Simulation summary

ScAlO3 perovskite (Pnma) by hybrid DFT (HSE06) → theoretical least direct gap 6.74 eV